Computed values

| Compound | Symmetry | Functional | Result |
|---|---|---|---|
| ZrTi3Sb2P2 | No. 156 | DFT (r2SCAN) | imaginary part of the dielectric constant due to interband transitions at 0.5 eV 57; imaginary part of the dielectric constant due to interband transitions at 0.75 eV 43; imaginary part of the dielectric constant due to interband transitions at 1 eV 35; imaginary part of the dielectric constant due to interband transitions at 1.25 eV 26; imaginary part of the dielectric constant due to interband transitions at 1.5 eV 21; imaginary part of the dielectric constant due to interband transitions at 2 eV 16 |
| RbHg2 | No. 74 | DFT (r2SCAN) | imaginary part of the dielectric constant due to interband transitions at 0.5 eV 20; imaginary part of the dielectric constant due to interband transitions at 0.75 eV 16; imaginary part of the dielectric constant due to interband transitions at 1 eV 11; imaginary part of the dielectric constant due to interband transitions at 1.25 eV 3.7; imaginary part of the dielectric constant due to interband transitions at 1.5 eV 2.5; imaginary part of the dielectric constant due to interband transitions at 2 eV 3.3 |
| Sm9Ga4 | No. 87 | DFT (r2SCAN) | imaginary part of the dielectric constant due to interband transitions at 0.5 eV 61; imaginary part of the dielectric constant due to interband transitions at 0.75 eV 32; imaginary part of the dielectric constant due to interband transitions at 1 eV 30; imaginary part of the dielectric constant due to interband transitions at 1.25 eV 27; imaginary part of the dielectric constant due to interband transitions at 1.5 eV 29; imaginary part of the dielectric constant due to interband transitions at 2 eV 22 |
| GdZrAu2Ga2 | No. 187 | DFT (r2SCAN) | imaginary part of the dielectric constant due to interband transitions at 0.5 eV 16; imaginary part of the dielectric constant due to interband transitions at 0.75 eV 6.2; imaginary part of the dielectric constant due to interband transitions at 1 eV 13; imaginary part of the dielectric constant due to interband transitions at 1.25 eV 26; imaginary part of the dielectric constant due to interband transitions at 1.5 eV 28; imaginary part of the dielectric constant due to interband transitions at 2 eV 21 |
| IrPd2Al4 | No. 65 | DFT (r2SCAN) | imaginary part of the dielectric constant due to interband transitions at 0.5 eV 56; imaginary part of the dielectric constant due to interband transitions at 0.75 eV 35; imaginary part of the dielectric constant due to interband transitions at 1 eV 23; imaginary part of the dielectric constant due to interband transitions at 1.25 eV 19; imaginary part of the dielectric constant due to interband transitions at 1.5 eV 15; imaginary part of the dielectric constant due to interband transitions at 2 eV 14 |
| YbPdZn | Pnma | DFT (r2SCAN) | imaginary part of the dielectric constant due to interband transitions at 3 eV 7.6; imaginary part of the dielectric constant due to interband transitions at 5 eV 3.8 |
| ZrNiGa5 | No. 123 | DFT (r2SCAN) | imaginary part of the dielectric constant due to interband transitions at 3 eV 22; imaginary part of the dielectric constant due to interband transitions at 5 eV 9.8 |
| Ti4AlC2P | No. 187 | DFT (r2SCAN) | imaginary part of the dielectric constant due to interband transitions at 0.5 eV 31; imaginary part of the dielectric constant due to interband transitions at 0.75 eV 20; imaginary part of the dielectric constant due to interband transitions at 1 eV 17; imaginary part of the dielectric constant due to interband transitions at 1.25 eV 20; imaginary part of the dielectric constant due to interband transitions at 1.5 eV 21; imaginary part of the dielectric constant due to interband transitions at 2 eV 17 |
| Nb5B6 | No. 65 | DFT (r2SCAN) | imaginary part of the dielectric constant due to interband transitions at 3 eV 16; imaginary part of the dielectric constant due to interband transitions at 5 eV 14 |
| AuSnSe2 | No. 166 | DFT (r2SCAN) | imaginary part of the dielectric constant due to interband transitions at 0.5 eV 3.8; imaginary part of the dielectric constant due to interband transitions at 0.75 eV 3.2; imaginary part of the dielectric constant due to interband transitions at 1 eV 12; imaginary part of the dielectric constant due to interband transitions at 1.25 eV 22; imaginary part of the dielectric constant due to interband transitions at 1.5 eV 20; imaginary part of the dielectric constant due to interband transitions at 2 eV 13 |
| NaAlSi | P4/nmm | DFT (r2SCAN) | imaginary part of the dielectric constant due to interband transitions at 3 eV 40; imaginary part of the dielectric constant due to interband transitions at 5 eV 8.9 |
| AcPt3Zn2 | No. 191 | DFT (r2SCAN) | imaginary part of the dielectric constant due to interband transitions at 0.5 eV 62; imaginary part of the dielectric constant due to interband transitions at 0.75 eV 46; imaginary part of the dielectric constant due to interband transitions at 1 eV 40; imaginary part of the dielectric constant due to interband transitions at 1.25 eV 23; imaginary part of the dielectric constant due to interband transitions at 1.5 eV 18; imaginary part of the dielectric constant due to interband transitions at 2 eV 16 |